low-density amorphous InGaZnO$_{4}$ (4.75 g/cm³), O atom (bonded to 3 In and 1 Ga; 3.91 Å from the defect) at interstitial H (charge -1; as a hydroxyl; nearest metals Ga at 2.4 Å, Zn at 2.6 Å, In at 2.8 Å, Zn at 3.3 Å and Zn at 3.4 Å) by r²SCAN (remark: not checked against measurements; a learned potential made the glass; metals trap two of the electrons, and in HSE06 such forms are almost never as stable as charge +1; includes a lasting rearrangement of the glass; without the cell's charged background, about 0.2 eV higher per unit of positive charge; with the core hole its sign may differ) -> initial-state O 1s core-level binding energy shift relative to the O average in the defect-free film -0.34 eV, change in the atom's initial-state O 1s binding energy on introducing the defect -0.04 eV